crystal & case & method & remark & result \\
\hline
TiN(100) (clean surface) & F atom (bonded to Ta, and to Ti of the surface; one of 4 alike) of intact adsorbed TaF5, areal coverage of 0.86 per square nanometer & PBEsol ΔSCF on r2SCAN+rVV10 geometries & not checked against measurements & ΔE$_{B}$(F 1s) + Φ(adsorbate-free surface), relative to the average over 5 F bonded to Ta in gaseous TaF$_{5}$ -4.38 eV \\
polar Pca2₁ phase of Hf$_{0.5}$Zr$_{0.5}$O$_{2}$ with 3.12 cat.% Ge and 3.12 cat.% Ce & relaxed lattice parameters and positions (zero stress), one Hf$_{15}$Zr$_{15}$GeCeO$_{64}$ SQS, no configurational averaging & HSE06 on r2SCAN+rVV10 geometries & not checked against measurements & computed band-gap energy (counting any defect levels) 4.0 eV \\
bare m-HfO$_{2}$(001) surface & ordered monolayer of the thiol C6HF5S (R-SH → RS* + H*, R = pentafluorophenyl, H* on a surface anion) & rev-vdW-DF2 & this kind of calculation missed its lab check; at one density or more, includes a rearrangement of the surface; at one density or more, the reference surface relaxed to a lower form & grafting density σ with minimum energy per molecule (σ = 1.9, 2.53 or 3.79) 1.90 molecules/nm² \\
cyclo-CH$_{2}$CHCHCH$_{2}$CHCHCHCH adsorbed on Rh(100) & - & RPBE//rev-vdW-DF2 & the same calculation in rev-vdW-DF2 missed its lab check on binding energies & Gibbs adsorption energy within the harmonic approximation at 200 °C and 10 Pa -0.15 eV; Gibbs adsorption energy within the harmonic approximation at 300 °C and 10 Pa 0.15 eV; Gibbs adsorption energy within the harmonic approximation at 400 °C and 10 Pa 0.45 eV \\